Calculated properties

At the HSE level, a Pt(C) center in 4H-SiC (lattice site of multiplicity 2 and Wyckoff letter a, bonded to 4 Si, bond lengths averaging 1.89 Å) (remark: a charge may not be stable) shows a lowest stable charge of -1 e.